r2SCAN+rVV10 run on cubic BaSe (100)/orthorhombic Ba2ZnAs2 (010) finished: work of separation W_sep = 0.841 J/m2, shortest nearest-neighbor distance across the interface = 3.24 Å, interface dipole potential step ΔV = 0.236 eV
r2SCAN+rVV10 run on hexagonal Mg (0001)/tetragonal FePd (001), coincidence cell 3 finished: work of separation W_sep = 2.96 J/m2, shortest nearest-neighbor distance across the interface = 2.58 Å, Φ(film) − Φ(substrate) = -0.797 eV
r2SCAN+rVV10 run on Fm-3m LiI(100) on P63/mmc InGaO3(11-20) finished: work of separation W_sep = 1.12 J/m2, shortest nearest-neighbor distance across the interface = 1.90 Å, interface dipole potential step ΔV = 0.257 eV
r2SCAN+rVV10 run on monoclinic HfZrO4 (001) [ferroelectric hafnia (100)]/orthorhombic GeAsSe (001) finished: work of separation W_sep = 0.507 J/m2, shortest nearest-neighbor distance across the interface = 2.93 Å, interface dipole potential step ΔV = 0.933 eV
r2SCAN+rVV10 run on cubic ZrN (100)/tetragonal MoO2 (001), coincidence cell 3 finished: work of separation W_sep = 2.15 J/m2, shortest nearest-neighbor distance across the interface = 1.98 Å, Φ(film) − Φ(substrate) = -2.11 eV
r2SCAN+rVV10 run on fcc Pt (111)/tetragonal CuMnAs (100), coincidence cell 3 finished: work of separation W_sep = 3.48 J/m2, shortest nearest-neighbor distance across the interface = 2.47 Å, Φ(film) − Φ(substrate) = 1.55 eV
r2SCAN+rVV10 run on F-43m AlP(110) on I41/amd SrCu2O2(101), fit 2 finished: work of separation W_sep = 1.11 J/m2, shortest nearest-neighbor distance across the interface = 1.60 Å, interface dipole potential step ΔV = 1.94 eV
r2SCAN+rVV10 run on I41/amd TiO2(101) on I4/mcm Ba3SiO5(112), fit 2 finished: work of separation W_sep = 0.989 J/m2, shortest nearest-neighbor distance across the interface = 1.89 Å, interface dipole potential step ΔV = 2.97 eV
r2SCAN+rVV10 run on ε-GaSe (0001)/trigonal AgScSe2 (10-10) finished: work of separation W_sep = 0.245 J/m2, shortest nearest-neighbor distance across the interface = 3.62 Å, interface dipole potential step ΔV = -0.185 eV
r2SCAN+rVV10 run on cubic ZnS (111)A/trigonal La2O3 (0001) finished: work of separation W_sep = 1.25 J/m2, shortest nearest-neighbor distance across the interface = 2.03 Å, interface dipole potential step ΔV = 1.07 eV
r2SCAN+rVV10 run on Mo (110)/NbC (001) (rock salt structure) finished: work of separation W_sep = 3.74 J/m2, work of adhesion W_ad (at most 2γ_metal) = 3.74 J/m2, angle of contact = 83.8 deg, interfacial separation = 1.50 Å
r2SCAN+rVV10 run on I-42d CuInSe2(110) on I-42d CuGaSe2(110) finished: work of separation W_sep = 1.10 J/m2, shortest nearest-neighbor distance across the interface = 2.38 Å, interface dipole potential step ΔV = 0.0122 eV
r2SCAN+rVV10 run on hexagonal Pd2Si (11-21)/hexagonal V2AlC (0001) finished: work of separation W_sep = 4.45 J/m2, shortest nearest-neighbor distance across the interface = 2.45 Å, Φ(film) − Φ(substrate) = 0.127 eV
r2SCAN+rVV10 run on cubic CdS (110)/rhombohedral RbDyO2 (0001) finished: work of separation W_sep = 0.268 J/m2, shortest nearest-neighbor distance across the interface = 3.50 Å, interface dipole potential step ΔV = 2.73 eV
r2SCAN+rVV10 run on cubic InP (110)/rhombohedral AlF3 (10-14) finished: work of separation W_sep = 0.742 J/m2, shortest nearest-neighbor distance across the interface = 2.20 Å, interface dipole potential step ΔV = -2.08 eV
r2SCAN+rVV10 run on fcc Au (110)/tetragonal AlInP2 (100) [zincblende (110)] (remark: this method failed a lab check: work of separation) finished: work of separation W_sep = 1.58 J/m2
r2SCAN+rVV10 run on trigonal MgCl2 (0001)/orthorhombic GeSe (100) finished: work of separation W_sep = 0.216 J/m2, shortest nearest-neighbor distance across the interface = 3.51 Å, interface dipole potential step ΔV = -0.0997 eV
r2SCAN+rVV10 run on rock-salt LiI (100)/cubic LuNiSb (110) finished: work of separation W_sep = 0.868 J/m2, shortest nearest-neighbor distance across the interface = 2.64 Å, interface dipole potential step ΔV = -1.75 eV
r2SCAN+rVV10 run on Pt (001)/Sr-terminated SrHfO3 (101) (orthorhombic perovskite structure) (remark: this method failed a lab check: a work of adhesion's change between two substrates) finished: work of separation W_sep = 1.58 J/m2, work of adhesion W_ad (at most 2γ_metal) = 1.58 J/m2, angle of contact = 112 deg
r2SCAN+rVV10 run on Cmcm Pd3S(001) on Imma MgB7(011) (remark: this method failed a lab check: work of separation) finished: work of separation W_sep = 2.70 J/m2
r2SCAN+rVV10 run on trigonal AlPO4 (0001)/tetragonal SnO2 (101) finished: work of separation W_sep = 1.92 J/m2, shortest nearest-neighbor distance across the interface = 1.77 Å, interface dipole potential step ΔV = 1.56 eV
r2SCAN+rVV10 run on rock-salt KF (100)/orthorhombic Rb2S3 (010) finished: work of separation W_sep = 0.305 J/m2, shortest nearest-neighbor distance across the interface = 2.79 Å, interface dipole potential step ΔV = -0.238 eV
r2SCAN+rVV10 run on Fm-3m Ag(111) on R-3m B6P(0001) (remark: this method failed a lab check: work of separation) finished: work of separation W_sep = 2.35 J/m2
r2SCAN+rVV10 run on hexagonal MoN (10-11)/hexagonal NiSb (10-10) finished: work of separation W_sep = 1.60 J/m2, shortest nearest-neighbor distance across the interface = 2.28 Å, Φ(film) − Φ(substrate) = -0.912 eV
r2SCAN+rVV10 run on Fm-3m NaBr(110) on Ia-3 La2O3(110) finished: work of separation W_sep = 0.725 J/m2, shortest nearest-neighbor distance across the interface = 2.26 Å, interface dipole potential step ΔV = 1.03 eV
r2SCAN+rVV10 run on Fm-3m ZrN(100) on Im-3m V(100) finished: work of separation W_sep = 3.42 J/m2, shortest nearest-neighbor distance across the interface = 2.01 Å, Φ(film) − Φ(substrate) = -1.59 eV
r2SCAN+rVV10 run on P63/mmc Ti(0001) on P63/mmc La(0001) finished: work of separation W_sep = 2.72 J/m2, shortest nearest-neighbor distance across the interface = 2.97 Å, Φ(film) − Φ(substrate) = 1.43 eV
r2SCAN+rVV10 run on monoclinic Nb2Se (001)/rhombohedral Al2O3 (01-12) (remark: this method failed a lab check: work of separation) finished: work of separation W_sep = 0.961 J/m2
r2SCAN+rVV10 run on trigonal La2O2S (0001)/trigonal Ge2As2Te5 (0001) finished: work of separation W_sep = 0.437 J/m2, shortest nearest-neighbor distance across the interface = 3.26 Å, interface dipole potential step ΔV = -0.272 eV
r2SCAN+rVV10 run on cubic NaCl (100)/orthorhombic PdS2 (001) finished: work of separation W_sep = 0.346 J/m2, shortest nearest-neighbor distance across the interface = 2.98 Å, interface dipole potential step ΔV = -0.246 eV
r2SCAN+rVV10 run on P-6m2 WN(0001) on Fm-3m BaTe(100) (remark: this method failed a lab check: work of separation) finished: work of separation W_sep = 1.51 J/m2
r2SCAN+rVV10 run on orthorhombic Y4C5 (010)/cubic ZnS (110) (remark: this method failed a lab check: work of separation) finished: work of separation W_sep = 1.72 J/m2